Computed values

compound & case & functional & remark & result \\
\hline
step RuCl$_{2}$* + H* → RuCl* + HCl* on the Ru/Si-terminated (110) facet of RuSi in the CsCl structure & - & rev-vdW-DF2 & this method puts whole depositions too far uphill & energy of reaction with all species adsorbed separately 1.30 eV \\
amorphous HfO2 with 6.7 F per nm² & etch step *HfF4 + HF(g) → *HfF4-F + H (on 1 O) (HF splitting its H-F bond), at a site where one Hf atom starts bonded to O at 1.96, O at 2.03, O at 2.03, F at 2.16, F at 2.18, F at 2.25, F at 2.43 Å, 1.19 nm² cell & r2SCAN+rVV10 & not checked against measurements; one patch of a glass that a learned potential made; one site of one small amorphous model; other bonds change too; the product isn't quite the equation's; the surface is metastable, as it has a lower form & reaction energy referenced to the separated reactants -1.00 eV \\
the reaction cyclo[C(CH2CH3)(O)CHCHCHCH]* → cyclo[C(CH2CH3)(O)CCHCHCH]* + H* on Ru(10-15) & - & rev-vdW-DF2 & not checked against measurements & energy of reaction with all species adsorbed separately -0.14 eV \\
TaF$_{5}$* + Si* → TaF$_{4}$* + SiF* on Si-terminated TaSi$_{2}$(10$\bar{1}$2) & - & r2SCAN+rVV10//rev-vdW-DF2 & this method puts whole depositions too far uphill & energy of reaction with all species adsorbed separately -0.69 eV \\
reaction cyclo[C(CCH)CCHCHCHCH]* → cyclo[C(C)CCHCHCHCH]* + CH* on Mo(110) precovered with 10.7 O per nm² & simulation cell of 1.12 nm² in the surface plane & rev-vdW-DF2 & not checked against measurements; the layer rearranges into a higher form than its reference, and a lower one may exist; the layer has a lower arrangement that the search missed & energy of reaction with all species adsorbed separately -0.16 eV \\
reaction Zn(C2H5)(acac)* → Zn(acac)* + C2H5* on Ir(111) & acac: acetylacetonate & rev-vdW-DF2 & this method puts whole depositions too far uphill & energy of reaction with all species adsorbed separately -0.28 eV \\
amorphous Si3N4 with 4.3 NH2 and 4.3 NH per nm² & reaction N-H* + SiMe3(NMe2) → N-SiMe3* + HNMe2 (first ligand exchange), 1.16 nm² slab cell & ωB97M-V//r2SCAN+rVV10 & not checked against measurements; its edge-sharing tetrahedra may be unusually reactive; one patch of a glass that a learned potential made & overall reaction energy, from separated reactants to separated products -0.44 eV; reaction energy to the adsorbed product state, referenced to the separated reactants, before desorption -0.99 eV; product desorption energy 0.55 eV \\
elementary step CHCCHC* + * → CCHCC* + H* on Co(0001) & - & RPBE//rev-vdW-DF2 & not checked against measurements & energy of reaction with all species adsorbed separately 0.41 eV \\
amorphous SiO2 with 4.1 OH per nm² & reaction O-H* + HfCp2Cl2 → O-Hf(C5H5)2Cl* + HCl (HfCp2Cl2 = dichlorobis(cyclopentadienyl)hafnium), 1.45 nm² cell & ωB97M-V//r2SCAN+rVV10 & not checked against measurements; one patch of a glass that a learned potential made; the slab has a lower form & reaction energy from the separated reactants to the adsorbed products -0.53 eV; energy of the separated products relative to the separated reactants -0.26 eV; by-product desorption energy 0.26 eV \\
reaction Ti(N(CH3)2)3(NH2)(Cp)* → Ti(N(CH3)2)3Cp(NH)* + H* on N/Ti-terminated TiN(100) & - & r2SCAN+rVV10//rev-vdW-DF2 & this method puts whole depositions too far uphill & energy of reaction with all species adsorbed separately 0.34 eV \\
CO$_{2}$(a) → CO(a) + O(a) on the Si-terminated (111) face of NiSi$_{2}$ & - & optB88-vdW//rev-vdW-DF2 & not checked against measurements & energy of reaction with all species adsorbed separately 0.57 eV \\
splitting of adsorbed (CH$_{3}$)$_{3}$CNH$_{2}$ into adsorbed (CH$_{3}$)$_{3}$CNH and one hydrogen adatom on the silicon-terminated (10$\bar{1}$1) plane of hexagonal MoSi$_{2}$ & - & r2SCAN+rVV10//rev-vdW-DF2 & not checked against measurements & energy of reaction with all species adsorbed separately -0.66 eV \\